First-principles data

We ran r2SCAN+rVV10 on Ag₃NOF₁₀ (010) [P1, #1] (remark: may be polar) and found that its surface energy is 0.18 J/m2.